At the r²SCAN+rVV10 level, a free-standing (010) film of 6 cation layers cut from polar orthorhombic (Pca21) ZrO2 (polar axis c, at +3% biaxial strain, bare) (remark: not checked against measurements) shows an energy of the corresponding bulk at the same strain with respect to unstrained monoclinic (P21/c) bulk of 101.2 meV per cation.